TS for inward diffusion of N at Si-terminated ZrSi₂(021), axes c < a < b, 1.6 N atoms/nm², between its most stable site on the surface and that up to 2.58 Å deep by rev-vdW-DF2 => largest displacement of a host atom 1.53 Å, strain energy of the host lattice 1.69 eV